Simulation summary

Al₇As₈In [F4̄3m, cubic], temperature: 300, mass of: In, mass: 4.0
functional: Boltzmann equation in r2SCAN+rVV10, with In's mass set to 4
Tr(κph)/3 at room temperature from the phonon Boltzmann equation at the r2SCAN level, with one atomic species assigned a different mass: 63.97 W m-1 K-1
r2SCAN Boltzmann-transport lattice thermal conductivity κl along the best-conducting direction at room temperature after mass substitution on one element: 63.97 W m-1 K-1
lowest directional κL at room temperature (r2SCAN, phonon BTE, mass of one element altered): 63.97 W m-1 K-1
κL,max/κL,min at room temperature (r²SCAN, BTE, mass of one element modified): 1.00
κ_lat (avg., isotopically pure, 300 K, r2SCAN-BTE, mass of one element modified): 63.97 W m-1 K-1
mean relative phonon linewidth at room temperature (BTE, r2SCAN, one element's mass changed): 0.28 %

Ta8Ru [R-3], (11-20) surface
functional: r2SCAN+rVV10
γ_surf: 3.3 J/m^2

Ag2CuTaTe4 [P-42m]
functional: r2SCAN+rVV10
lattice contribution to the thermal conductivity along a at room temperature (Boltzmann transport, r2SCAN functional): 2.57 W m-1 K-1
κ_lat,b (300 K, BTE, r2SCAN): 2.57 W m-1 K-1
κL along c at room temperature (r2SCAN-BTE): 3.39 W m-1 K-1
phonon MFP at 50% of cumulative κL at room temperature from the Boltzmann transport equation with r2SCAN: 118.0 nm
isotope-pure κph at room temperature, averaged over directions (BTE, r2SCAN): 2.86 W m-1 K-1
four-phonon contribution to the total scattering rate of heat-carrying phonons at room temperature (BTE, r2SCAN): 17.0 %

CaGaPd [Pnma, orthorhombic], (101) slab
functional: r2SCAN
γ_surf: 0.8 J/m^2